Simulation summary

Q: What does DFT (LDA) give for Pd3 Se7 Ta1 Te1 (space group #6) (+2.4% [001] uniaxial strain, lateral dimensions fixed)?
A: The mean density of states in a window of roughly ±0.4 eV centred on E_F is 0.400 states/eV per atom.

Q: What does DFT-r2SCAN give for Ge1 Sc6 Se2 Te3 (space group #12) (at the lattice parameters of Y6GeTe3Se2)?
A: The mean density of states in a window of roughly ±0.4 eV centred on E_F is 0.634 states/eV per atom, the G_H is 27.27 GPa, the Young's modulus E in the Hill approximation is 64.07 GPa, the isotropic Poisson ratio (VRH) is 0.175, the longitudinal wave speed c_L in a polycrystal is 3.908 km/s and the speed of sound (shear waves, polycrystal) is 2.453 km/s.

Task: estimate the PBEsol+D3 result for C12H8Br2AuN4 (space group #2) (at 2.5 GPa) (remark: doubtful: the average over energy may be far from the value at the Fermi level itself, and can even change the other way).
Answer: mean density of states in a window of roughly ±0.4 eV centred on E_F 0.104 states/eV per atom

Task: estimate the rev-vdW-DF2 result for arsenic dioxide (space group #53).
Answer: mean density of states in a window of roughly ±0.4 eV centred on E_F 0.042 states/eV per atom